DFT results

formula  symmetry  theory  C$_{46}$ [GPa]
monoclinic RbV$_{5}$S$_{8}$  No. 8  r2SCAN  10.8